HSE06 on r²SCAN+rVV10 geometries gives N_O at the 180° domain wall on (010) in polar orthorhombic ZrO<sub>2</sub> (space group Pca2_1) (tetragonal order retained and polar layers in registry across the DW, defect charge -1, site (0.25, 0.25, 0.25) of the nonpolar reference cell, O site coordination 4, 1 defect/54 Å² of DW, DW propagation by intra-tetrahedral O displacement) (remark: not checked against measurements) a total barrier to moving the same area of domain wall with no defect present of 0.041 eV.